## reaction RhO(Cp)* → RhO* + (Cp)* on Rh(111)
rev-vdW-DF2 results
remark: DFT didn't follow the whole path
Rh-C bond length in the transition state (breaking bond): 2.54 Å
absolute value of the transition-state imaginary frequency, frozen slab: 70 1/cm
net charge on the adsorbate at the saddle point (Bader partitioning): -0.18 e
ZPE correction to the forward barrier: -0.07 eV